Calculated properties

| compound | system | functional | remark | result |
|---|---|---|---|---|
| amorphous In-Ga-O with In:Ga = 3:1 | In atom (neighbours O at 2.08, 2.13, 2.14 and 2.16 Å; H at 1.85 Å; nearest metal In at 3.26 Å; 1.85 Å from the defect) at an O vacancy holding one H (charge +1; as H on metal; the missing O was bonded to 4 In; nearest metals In at 1.9 Å, In at 2.3 Å, In at 2.6 Å, In at 2.8 Å and In at 3.3 Å) | r²SCAN | such values missed their lab check, which had only other elements; a learned potential made the glass | ¹¹⁵In quadrupole coupling C_Q (eQV_zz/h) 205 MHz; asymmetry η_Q of the quadrupole coupling tensor 0.60 |
| amorphous In-Ga-Zn oxide (In:Ga:Zn = 3:2:1) | In atom (bonded to 6 O at 2.12 to 2.26 Å), defect-free, quenched sample 4 | HSE06 on r²SCAN geometries | such values missed their lab check, which had only other elements; a learned potential made the glass | ¹¹⁵In quadrupole coupling C_Q (eQV_zz/h) 208 MHz |
| amorphous In-Ga-O with In:Ga = 2:1 | In atom (bonded to 5 O at 2.09 to 2.21 Å), defect-free quenched configuration #3 | HSE06 on r²SCAN geometries | such values missed their lab check, which had only other elements; a learned potential made the glass | ¹¹⁵In quadrupole coupling C_Q (eQV_zz/h) 219 MHz |
| amorphous In-Zn-O with In:Zn = 1:1 | In atom (bonded to 6 O; 3.65 Å from the defect) at an O vacancy (charge 0; the missing O was bonded to 2 In and 2 Zn; nearest metals Zn at 1.7 Å, In at 1.8 Å, In at 2.1 Å, Zn at 2.3 Å and Zn at 3.0 Å) | r²SCAN | such values missed their lab check, which had only other elements; a learned potential made the glass | ¹¹⁵In quadrupole coupling C_Q (eQV_zz/h) 163 MHz; asymmetry η_Q of the quadrupole coupling tensor 0.46 |
| amorphous In-Zn-O with In:Zn = 1:2 | In atom (bonded to 6 O; to 5 O without the defect; 3.85 Å from the defect) at interstitial H (charge -1; as a hydroxyl; nearest metals Zn at 2.4 Å, Zn at 2.4 Å, Zn at 2.4 Å, Zn at 2.4 Å and In at 2.5 Å) | r²SCAN | such values missed their lab check, which had only other elements; a learned potential made the glass; it may ionize in a larger cell; metals trap two of the electrons, and in HSE06 such forms are almost never as stable as charge +1 | ¹¹⁵In quadrupole coupling C_Q (eQV_zz/h) -167 MHz; asymmetry η_Q of the quadrupole coupling tensor 0.85 |
| a-InGaZnO (In:Ga:Zn = 5:1:6) | In atom (bonded to 5 O at 2.09 to 2.26 Å), defect-free quenched configuration #7 | HSE06 on r²SCAN geometries | such values missed their lab check, which had only other elements; a learned potential made the glass; the sign means little, as η is near 1 | ¹¹⁵In quadrupole coupling C_Q (eQV_zz/h) 266 MHz |
| amorphous In-Ga oxide (In:Ga = 1:2) | In atom (bonded to 6 O; to 5 O without the defect; 3.64 Å from the defect) at interstitial H (charge -1; as H on metal; nearest metals Ga at 1.7 Å, In at 1.9 Å, Ga at 3.0 Å, Ga at 3.3 Å and In at 3.3 Å) | r²SCAN | such values missed their lab check, which had only other elements; a learned potential made the glass; usually not the lowest form at this charge; the sign means little, as η is near 1 | ¹¹⁵In quadrupole coupling C_Q (eQV_zz/h) 126 MHz; asymmetry η_Q of the quadrupole coupling tensor 0.97 |
| amorphous In-Ga-Zn oxide (In:Ga:Zn = 10:1:1) | In atom (bonded to 6 O at 2.11 to 2.28 Å), defect-free, quenched sample 6 | r²SCAN | such values missed their lab check, which had only other elements; a learned potential made the glass | ¹¹⁵In quadrupole coupling C_Q (eQV_zz/h) 168 MHz; asymmetry η_Q of the quadrupole coupling tensor 0.83 |
| In2O3 in the amorphous state | In atom (bonded to 5 O; 3.76 Å from the defect) at an O vacancy (charge +2; the missing O was bonded to 4 In; nearest metals In at 2.4 Å, In at 2.4 Å, In at 2.4 Å, In at 2.5 Å and In at 3.1 Å) | r²SCAN | such values missed their lab check, which had only other elements; a learned potential made the glass | ¹¹⁵In quadrupole coupling C_Q (eQV_zz/h) 265 MHz; asymmetry η_Q of the quadrupole coupling tensor 0.11 |
| a-InGaZnO (In:Ga:Zn = 2:1:2) | In atom (bonded to 5 O at 2.03 to 2.53 Å), defect-free quenched configuration #7 | HSE06 on r²SCAN geometries | such values missed their lab check, which had only other elements; a learned potential made the glass | ¹¹⁵In quadrupole coupling C_Q (eQV_zz/h) -210 MHz |
| amorphous In-Zn-O with In:Zn = 5:1 | In atom (bonded to 5 O; to 6 O without the defect; 3.52 Å from the defect) at an O vacancy holding one H (charge -1; as H on metal; the missing O was bonded to 3 In; nearest metals In at 1.9 Å, In at 2.0 Å, In at 3.4 Å, In at 3.5 Å and Zn at 3.5 Å) | HSE06 on r²SCAN geometries | such values missed their lab check, which had only other elements; a learned potential made the glass; it may ionize in a larger cell; metals trap two of the electrons, and in HSE06 such forms are almost never as stable as charge +1 | ¹¹⁵In quadrupole coupling C_Q (eQV_zz/h) -282 MHz |
| amorphous In-Zn-O with In:Zn = 2:1 | In atom (bonded to 5 O and 1 H; to 6 O without the defect; 1.99 Å from the defect) at an O vacancy holding two H (charge 0; as two H on metals; the missing O was bonded to 4 In; nearest metals In at 1.9 Å, In at 2.1 Å, In at 2.4 Å, In at 2.6 Å and In at 3.4 Å) | LAK on r²SCAN geometries | such values missed their lab check, which had only other elements; a learned potential made the glass; the sign means little, as η is near 1 | ¹¹⁵In quadrupole coupling C_Q (eQV_zz/h) -163 MHz |
| amorphous In-Ga-Zn oxide (In:Ga:Zn = 2:3:1) | In atom (bonded to 6 O; 2.40 Å from the defect) at interstitial H (charge -1; as a hydroxyl; nearest metals Ga at 2.1 Å, Ga at 2.3 Å, In at 2.4 Å, Zn at 2.7 Å and Zn at 3.2 Å) | r²SCAN | such values missed their lab check, which had only other elements; a learned potential made the glass; the structure isn't a minimum in HSE06; metals trap two of the electrons, and in HSE06 such forms are almost never as stable as charge +1 | ¹¹⁵In quadrupole coupling C_Q (eQV_zz/h) 239 MHz; asymmetry η_Q of the quadrupole coupling tensor 0.43 |
| amorphous In-Zn-O with In:Zn = 1:5 | In atom (bonded to 5 O at 2.08 to 2.18 Å), defect-free quenched configuration #6 | HSE06 on r²SCAN geometries | such values missed their lab check, which had only other elements; a learned potential made the glass | ¹¹⁵In quadrupole coupling C_Q (eQV_zz/h) 137 MHz |
| a-InGaZnO (In:Ga:Zn = 4:1:1) | In atom (bonded to 5 O at 2.08 to 2.22 Å), defect-free quenched configuration #7 | r²SCAN | such values missed their lab check, which had only other elements; a learned potential made the glass | ¹¹⁵In quadrupole coupling C_Q (eQV_zz/h) -163 MHz; asymmetry η_Q of the quadrupole coupling tensor 0.74 |
| amorphous In-Ga-O with In:Ga = 1:1 | In atom (neighbours O at 2.07, 2.09, 2.21, 2.22, 2.26 and 2.47 Å; nearest metal Ga at 2.95 Å; 3.39 Å from the defect) at an O vacancy (charge +2; the missing O was bonded to 1 In and 2 Ga; nearest metals Ga at 1.8 Å, Ga at 2.3 Å, In at 2.5 Å, In at 3.1 Å and In at 3.4 Å) | r²SCAN | such values missed their lab check, which had only other elements; a learned potential made the glass | ¹¹⁵In quadrupole coupling C_Q (eQV_zz/h) -285 MHz; asymmetry η_Q of the quadrupole coupling tensor 0.32 |
| amorphous In-Ga-Zn oxide (In:Ga:Zn = 3:1:1) | In atom (bonded to 6 O; 3.54 Å from the defect) at an O vacancy holding one H (charge -1; as H on metal; the missing O was bonded to 3 In and 1 Zn; nearest metals In at 2.0 Å, Zn at 2.2 Å, In at 2.3 Å, In at 2.3 Å and Ga at 3.0 Å) | HSE06 on r²SCAN geometries | such values missed their lab check, which had only other elements; a learned potential made the glass; it may ionize in a larger cell; metals trap two of the electrons, and in HSE06 such forms are almost never as stable as charge +1; includes a lasting rearrangement of the glass | ¹¹⁵In quadrupole coupling C_Q (eQV_zz/h) -120 MHz |
| a-InGaZnO (In:Ga:Zn = 2:1:3) | In atom (bonded to 5 O at 2.05 to 2.22 Å), defect-free quenched configuration #5 | r²SCAN | such values missed their lab check, which had only other elements; a learned potential made the glass | ¹¹⁵In quadrupole coupling C_Q (eQV_zz/h) 218 MHz; asymmetry η_Q of the quadrupole coupling tensor 0.69 |
| low-density amorphous InGaZnO4 (5.53 g/cm³) | In atom (with a share of the trapped electrons; neighbours O at 2.18, 2.20, 2.29, 2.33 and 2.41 Å; nearest metal In at 3.11 Å; 1.89 Å from the defect) at an O vacancy with one H 2.6 Å away (charge -1; as H on metal; the missing O was bonded to 2 In and 1 Zn; the metals nearest to the vacant site are In at 1.5 Å, In at 1.9 Å, Zn at 3.3 Å, Zn at 3.4 Å and Zn at 3.5 Å) | HSE06 on r²SCAN geometries | such values missed their lab check, which had only other elements; a learned potential made the glass; the structure isn't a minimum in HSE06; metals trap two of the electrons, and in HSE06 such forms are almost never as stable as charge +1 | ¹¹⁵In quadrupole coupling C_Q (eQV_zz/h) 167 MHz; asymmetry η_Q of the quadrupole coupling tensor 0.74 |
| amorphous In-Ga-Zn oxide (In:Ga:Zn = 5:1:3) | In atom (bonded to 5 O; 3.99 Å from the defect) at interstitial H (charge -1; as H on metal; nearest metals In at 2.0 Å, In at 2.0 Å, Zn at 2.6 Å, Zn at 3.0 Å and Ga at 3.2 Å) | HSE06 on r²SCAN geometries | such values missed their lab check, which had only other elements; a learned potential made the glass; usually not the lowest form at this charge; the sign means little, as η is near 1 | ¹¹⁵In quadrupole coupling C_Q (eQV_zz/h) -115 MHz |
| a-InGaZnO (In:Ga:Zn = 2:1:1) | In atom (bonded to 6 O; 3.64 Å from the defect) at an O vacancy holding one H (charge -1; as H on metal; the missing O was bonded to 1 Ga and 2 Zn; nearest metals Zn at 1.6 Å, Ga at 1.6 Å, Zn at 2.6 Å, Zn at 2.7 Å and Zn at 3.4 Å) | r²SCAN | such values missed their lab check, which had only other elements; a learned potential made the glass; it may ionize in a larger cell; metals trap two of the electrons, and in HSE06 such forms are almost never as stable as charge +1 | ¹¹⁵In quadrupole coupling C_Q (eQV_zz/h) -116 MHz; asymmetry η_Q of the quadrupole coupling tensor 0.63 |
| a-InGaZnO (In:Ga:Zn = 1:4:1) | In atom (bonded to 5 O at 2.04 to 2.51 Å), defect-free quenched configuration #3 | r²SCAN | such values missed their lab check, which had only other elements; a learned potential made the glass | ¹¹⁵In quadrupole coupling C_Q (eQV_zz/h) -295 MHz; asymmetry η_Q of the quadrupole coupling tensor 0.47 |
| a-InGaZnO (In:Ga:Zn = 1:2:1) | In atom (bonded to 5 O at 2.02 to 2.35 Å), defect-free quenched configuration #6 | r²SCAN | such values missed their lab check, which had only other elements; a learned potential made the glass | ¹¹⁵In quadrupole coupling C_Q (eQV_zz/h) 173 MHz; asymmetry η_Q of the quadrupole coupling tensor 0.53 |